DFT results

| Formula | Space group | System | Theory | Remark | Result |
|---|---|---|---|---|---|
| scandium orthoaluminate (ScAlO₃) | R3m, #160 | - | DFT-PBEsol | - | hole mass (harmonic mean over directions) 1.048 m_e |
| Al₂GaLuO₆ | R3, #146 | +2.4% (101̄0) biaxial strain | PBE+D3 | doubtful | hole mass (harmonic mean over directions) 2.916 m_e |
| Li3AgC2O6 | C2/m | at 12 GPa | DFT-PBEsol | doubtful | hole mass (harmonic mean over directions) 1.409 m_e |
| elpasolite caesium lithium yttrium chloride | Fm3̄m, #225 | +1% uniaxial deformation along [110] | DFT-PBEsol | doubtful | hole mass (harmonic mean over directions) 1.507 m_e |
| yttrium sesquioxide (Y₂O₃) | R3̄c, #167 | - | RPBE | doubtful | hole mass (harmonic mean over directions) 2.259 m_e |
| SiMoN₂F₄ | Amm2, #38 | - | PW91 | doubtful | hole mass (harmonic mean over directions) 1.626 m_e |
| ordered Cs₀.₅Na₀.₅PbI₃ | P4/mmm, #123 | - | DFT-PBEsol | - | hole mass (harmonic mean over directions) 0.123 m_e |
| Ti₃SrBa₂O₉ | P4mm, #99 | biaxially strained by +2.4% in the (001) plane, cell otherwise fixed | DFT-PBEsol | - | hole mass (harmonic mean over directions) 1.256 m_e |
| bismuth sulphide (Bi₂S₃) | - | sheet, isotropic in-plane strain of +1% | GLLB-SC | - | hole mass (harmonic mean over directions) 1.160 m_e |
| SnSi₅Ge₆ | Cm, #8 | +0.5% uniaxial deformation along [010] | rev-vdW-DF2 | - | hole mass (harmonic mean over directions) 0.125 m_e |
| Al₃PAs₂ | P6₃mc, #186 | - | DFT-PBEsol | - | hole mass (harmonic mean over directions) 0.319 m_e |
| lead(II) zirconate (PbZrO₃) | P4mm, #99 | +2% (001) biaxial strain | r2SCAN+rVV10 | - | hole mass (harmonic mean over directions) 0.631 m_e |
| ZrPtS4 | P2/c | - | r2SCAN+D3(BJ)-ATM | doubtful | hole mass (harmonic mean over directions) 0.540 m_e |
| ordered AlSe₀.₅S₀.₅ | - | sheet | PBE+D3(BJ) | - | hole mass (harmonic mean over directions) 2.650 m_e; mean in-plane Young's modulus of the sheet 76.29 N/m |
| ordered Cd₀.₂Mg₀.₈S₀.₂Se₀.₈ | Imm2, #44 | - | PBEsol+D3 | - | hole mass (harmonic mean over directions) 0.529 m_e |
| Ga₄ScYN₆ | Cm, #8 | -1.2% (001) biaxial strain | DFT-PBE | - | hole mass (harmonic mean over directions) 1.395 m_e; energy relative to the unstrained cell 3.543 meV/atom; mean in-plane stress, positive in tension -3.349 GPa |
| ordered InGa₀.₅Al₀.₅O₃ | R3, #146 | - | PBE+D3 | doubtful | hole mass (harmonic mean over directions) 1.975 m_e |
| ordered Ge₂.₅Si₀.₅N₄ | R3̄m, #166 | -3.6% uniaxial deformation along [11̄00] | DFT (LDA) | doubtful | hole mass (harmonic mean over directions) 0.803 m_e |
| cubic hafnium(IV) oxide | - | - | DFT-PBE | - | hole mass (harmonic mean over directions) 0.735 m_e |
| AlGa₅P₄As₂ | P3m1, #156 | - | WC | - | hole mass (harmonic mean over directions) 0.168 m_e |
| ordered W₀.₅Mo₀.₅Se₂ | - | sheet, uniaxial Δa/a_0 = +0.75%, with a the shortest lattice vector | revPBE | - | hole mass (harmonic mean over directions) 0.542 m_e |
| AlLuSi₂O₇ | C2/c, #15 | with the lattice vectors of LuScSi₂O₇ | DFT-PBEsol | doubtful | hole mass (harmonic mean over directions) 2.320 m_e |
| Bi3SbS3Te3 | R3m | - | DFT (LDA) | - | hole mass (harmonic mean over directions) 0.191 m_e |
| Sb2SeTe2 | - | sheet, +1.2% biaxial strain in its plane | DFT-r2SCAN | - | hole mass (harmonic mean over directions) 0.439 m_e; energy relative to the unstrained cell 2.418 meV/atom; mean in-plane stress, positive in tension 1.025 N/m |
| dimagnesium silicate (Mg₂SiO₄) | P3̄m1, #164 | +1% uniaxial deformation along [0001] | DFT (LDA) | - | hole mass (harmonic mean over directions) 3.365 m_e; energy relative to the unstrained cell 0.959 meV/atom; uniaxial stress, positive in tension 3.306 GPa |
| ordered Ga₁.₅In₀.₅O₃ | Cm, #8 | - | PBE+D3(BJ) | doubtful | hole mass (harmonic mean over directions) 0.621 m_e |
| Mg2CdO3 | Immm | -3% biaxial strain in the (001) plane | optB88-vdW | - | hole mass (harmonic mean over directions) 1.348 m_e; energy relative to the unstrained cell 19.74 meV/atom; mean in-plane stress, positive in tension -9.782 GPa |
| Ga₇P₆As | Imm2, #44 | +2% uniaxial deformation along [100] | DFT (LDA) | - | hole mass (harmonic mean over directions) 0.163 m_e |
| ordered Cs₀.₅K₀.₅GeCl₃ | P4/mmm, #123 | - | DFT-PBEsol | - | hole mass (harmonic mean over directions) 0.055 m_e |
| LaSb₅O₁₂ | R3̄m, #166 | +1% (0001) biaxial strain | DFT-PBEsol | doubtful | hole mass (harmonic mean over directions) 1.998 m_e |
| InAgCl₄ | C2/m, #12 | - | DFT (LDA) | doubtful | hole mass (harmonic mean over directions) 1.907 m_e |
| ordered Ge₀.₅Si₀.₅O₂ | Imm2, #44 | - | DFT-r2SCAN | doubtful | hole mass (harmonic mean over directions) 2.169 m_e |